compound & space group & system & method & remark & result \\
\hline
pyrite-type SnN$_{2}$ & - & (100) slab & r²SCAN & - & ionization potential (IP) 4.2 eV \\
Si3Te2O12 & R-3 & - & r²SCAN & - & calculated energy gap 3.8 eV \\
Cd$_{2}$SeS & P$\bar{4}$m2, No. 115 & - & r2SCAN, from the elastic constants & - & polycrystalline P-wave velocity V$_{P}$ 3.87 km s⁻¹; v$_{t}$ (polycrystal) 1.76 km s⁻¹; elastic Debye temperature 194 K \\
α-ZrSi & Pnma & (001) surface & r²SCAN & - & electron work function 3.5 eV \\
CuPd$_{3}$O$_{4}$ & Pnnm, No. 58 & - & r2SCAN+rVV10 & - & theoretical density 7.78 g/cm^3; formation energy ΔE$_{cp}$ relative to the most competing phases 4 meV atom⁻¹; E$_{coh}$ per atom 4.27 eV atom⁻¹ \\
Mg$_{15}$Ni$_{14}$O$_{32}$ & R32, No. 155 & temperature: 900 & r2SCAN+U & without scattering by spins & maximum directional κ$_{L}$ at 900 K from the r2SCAN+U phonon Boltzmann transport equation 3.69 W/(m·K); orientation-averaged κ$_{ph}$ at 900 K with all elements monoisotopic (Boltzmann transport, r2SCAN with a Hubbard U correction) 3.60 W/(m·K); lattice thermal conductivity along the a axis at 900 K from the Boltzmann transport equation with r2SCAN+U 3.55 W/(m·K); κ$_{lat}$,b (900 K, BTE, r²SCAN+U) 3.55 W/(m·K); r²SCAN+U Boltzmann transport lattice thermal conductivity κ$_{lat}$ along [001] at 900 K 3.69 W/(m·K) \\
MgHfN$_{2}$ & R$\bar{3}$m, No. 166 & carriers: holes & PBEsol, with HSE06's band energies & - & full-matrix-element hole mobility along the axis where it is largest 130 cm²/(V s); basal-plane hole mobility (tetragonal, trigonal or hexagonal crystal) 130 cm²/(V s); hole mobility parallel to the c axis of a uniaxial crystal 53 cm²/(V s); μ(m*$_{DOS}$/m$_{0}$)^(3/2) for holes 76 cm²/(V s); momentum relaxation time τ$_{m}$ for holes 46 fs; magnitude of the thermoelectric power α for hole doping of 10¹⁸ cm⁻³ within that model 450 uV/K \\
C$_{2}$O$_{2}$F$_{6}$ & C2, No. 5 & - & HSE06 & - & calculated energy gap 7.6 eV \\